At the DFT (r2SCAN) level, KGeON (Pca21, orthorhombic) shows a strongest IR peak position of 685 1/cm, an intensity of the strongest IR band of 594 km/mol, a total IR intensity of 2436 km/mol and an ωLO,max of 864 1/cm.
According to DFT (r2SCAN), magnesium zinc arsenide (MgZn2As2) (P-3m1, trigonal) has a Fröhlich α (electrons) of 0.422, an electron polaron binding energy of 13 meV, an e⁻ polaron eff. mass of 0.20 m_e, a hole Fröhlich coupling constant of 0.744, a binding energy E_pol of a hole polaron of 23 meV and a polaronic hole mass of 0.93 m_e.
According to r2SCAN+rVV10, Sr4SeS3 (C2/m, monoclinic) has an atomic volume of 28.0 Å³/atom.
At the DFT (r2SCAN) level, rubidium barium phosphate (Pnma, orthorhombic) shows an energy above the hull (EAH) of 0.0 meV/atom, an atomisation energy per atom of 5.39 eV per atom and a density ρ of 4.66 g/cm3.
At the r2SCAN+SOC level, CuGeAsS (R3m, rhombohedral) (remark: The undoped crystal's own electrons and holes change the coefficient by 10 μV/K or more up to 10²⁰ per cm³ at 300 K, up to 10²⁰ at 600 K and up to 10²¹ at 900 K, and the second set's often at heavier doping and lower temperature too. Those values, of which some even have their sign reversed, hang on the overlap, and on giving electrons and holes the same relaxation time. r2SCAN can close a real gap. HSE06 gives these bands a gap of 0.40 eV) shows an intrinsic carrier concentration at room temperature of 2.7e+19 cm^-3, an intrinsic carrier concentration at 600 K of 6.5e+19 cm^-3 and an intrinsic carrier concentration at 900 K of 1.2e+20 cm^-3.
According to DFT (r2SCAN), magnesium zinc oxide (MgZn3O4) (Cm, monoclinic) has an elastic modulus c46 of 0.0 GPa.
According to HSE06+SOC, n-type carriers in antiperovskite PbSc3B has a thermoelectric power at 900 K and a carrier density of 1e+18 cm⁻³ of 36 μV K⁻¹, a thermoelectric power at 900 K and a carrier density of 1e+19 cm⁻³ of 35 μV K⁻¹, a thermoelectric power at 900 K and a carrier density of 1e+20 cm⁻³ of 27 μV K⁻¹ and a thermoelectric power at 900 K and a carrier density of 1e+21 cm⁻³ of -42 μV K⁻¹.
At the r2SCAN+SOC level, the Y-Nb-Pt-Sn compound YNbPt2Sn2 (Pmn21, orthorhombic) (remark: The undoped crystal's own electrons and holes change the coefficient by 10 μV/K or more up to 10¹⁸ per cm³ at 600 K and up to 10¹⁹ at 900 K, and the second set's often at heavier doping and lower temperature too. Those values, of which some even have their sign reversed, hang on the gap, and on giving electrons and holes the same relaxation time. HSE06 gives these bands a gap of 0.93 eV) shows an undoped thermopower at room temperature with ∇T along a of 282 μV K⁻¹, an undoped thermopower at 600 K with ∇T along a of 110 μV K⁻¹, an undoped thermopower at 900 K with ∇T along a of 55 μV K⁻¹, an intrinsic b-axis thermopower at room temperature of -1005 μV K⁻¹, an intrinsic b-axis thermopower at 600 K of -374 μV K⁻¹ and an intrinsic b-axis thermopower at 900 K of -119 μV K⁻¹.
At the DFT (r2SCAN) level, lutetium bismuth oxide (LuBiO3) (Pnma, orthorhombic) shows a Fröhlich α (electrons) of 2.17, an electron polaron binding energy of 127 meV, an e⁻ polaron eff. mass of 1.1 m_e, a hole Fröhlich coupling constant of 3.24, a binding energy E_pol of a hole polaron of 192 meV and a polaronic hole mass of 3.4 m_e.
According to r2SCAN+rVV10, Cu2K4SbAs (Amm2, orthorhombic) has an isochoric specific heat capacity (298 K) of 0.403 kJ/(kg K).
At the DFT (r2SCAN) level, potassium bismuth oxide (K3BiO4) (P-1, triclinic) shows a K-projected ⟨ωph⟩ of 131 1/cm, a Bi-projected ⟨ωph⟩ of 140 1/cm and an O-projected ⟨ωph⟩ of 339 1/cm.
According to r2SCAN+SOC, zirconium cobalt phosphide (ZrCoP) (Pnma, orthorhombic) (remark: The undoped crystal's own electrons and holes change the coefficient by 10 μV/K or more up to 10²¹ per cm³ at 300 K, up to 10²¹ at 600 K and up to 10²¹ at 900 K, and the second set's often at heavier doping and lower temperature too. Those values, of which some even have their sign reversed, hang on the overlap, and on giving electrons and holes the same relaxation time. r2SCAN can close a real gap. HSE06 gives these bands no gap) has an intrinsic Scc(300 K) of -58 μV K⁻¹, an intrinsic Scc(600 K) of -57 μV K⁻¹ and an intrinsic Scc(900 K) of -56 μV K⁻¹.
At the HSE06+SOC level, valence-band holes in barium niobium oxide (Ba5Nb4O15) (P-3m1, trigonal) shows a thermoelectric power at 900 K and a carrier density of 1e+18 cm⁻³ of 836 μV K⁻¹, a thermoelectric power at 900 K and a carrier density of 1e+19 cm⁻³ of 638 μV K⁻¹, a thermoelectric power at 900 K and a carrier density of 1e+20 cm⁻³ of 440 μV K⁻¹ and a thermoelectric power at 900 K and a carrier density of 1e+21 cm⁻³ of 240 μV K⁻¹.
According to DFT (r2SCAN), Bi2NdO4I (P4/mmm, tetragonal) (for T = 300 K) has a median heat-carrier speed in the least thermally conductive direction of 1.7 km s⁻¹ and a median lifetime of heat-carrying phonons along the direction of lowest thermal conductivity of 42 ps.
At the DFT (r2SCAN) level, vanadium cobalt arsenide (V4Co5As5) (I-4, tetragonal) shows a r.m.s. amplitude of thermal vibration of V along the c-axis at T = 298 K of 0.059 Å, a u_rms,⊥c(V, 298 K) of 0.059 Å, a r.m.s. amplitude of thermal vibration of Co along the c-axis at T = 298 K of 0.060 Å, a u_rms,⊥c(Co, 298 K) of 0.060 Å, a r.m.s. amplitude of thermal vibration of As along the c-axis at T = 298 K of 0.063 Å and a u_rms,⊥c(As, 298 K) of 0.062 Å.
According to r2SCAN+U, barium holmium cobalt oxide (BaHoCo4O7) (Cmc21, orthorhombic) (remark: has imaginary modes) has a largest imaginary phonon frequency of -48 1/cm, a phonon cut-off frequency ν_max of 662 1/cm and a highest zone-center longitudinal optical phonon frequency of 655 1/cm.